diamond cubic Si (Fd-3m), Li on Si's site by DD-RSH-CAM => distance from the Li atom to its nearest neighbour, Si (charge +1) 2.47 Å, displacement of the Li atom from the lattice site (charge +1) 0.27 Å, distance from the Li atom to its nearest neighbour, Si (charge 0) 2.41 Å, displacement of the Li atom from the lattice site (charge 0) 0.34 Å, distance from the Li atom to its nearest neighbour, Si (charge -1) 2.41 Å, displacement of the Li atom from the lattice site (charge -1) 0.34 Å
GeSi3 (P-4m2), Li on Si's site, an ordered alloy, on the 2g site with 2 Si + 2 Ge neighbours at a mean 2.38 Å by hybrid DFT (HSE06) => distance from the Li atom to its nearest neighbour, Si (charge +1) 2.49 Å, displacement of the Li atom from the lattice site (charge +1) 0.46 Å, distance from the Li atom to its nearest neighbour, Si (charge 0) 2.36 Å, displacement of the Li atom from the lattice site (charge 0) 0.46 Å, distance from the Li atom to its nearest neighbour, Si (charge -1) 2.34 Å, displacement of the Li atom from the lattice site (charge -1) 0.31 Å